hexagonal tantalum disilicide (TaSi₂) (P6₂22), vacancy-assisted Ga migration, Si-site species + V_Si pair, chemical-potential range cut off by elemental precipitation or spontaneous vacancies, stability against other compounds not imposed | r²SCAN (remark: this method missed its lab check; diffusion in real samples may be far faster) | activation energy of diffusion with equilibrium vacancies (Ta-rich): 2.03 eV | activation energy of diffusion with equilibrium vacancies (Si-rich): 2.72 eV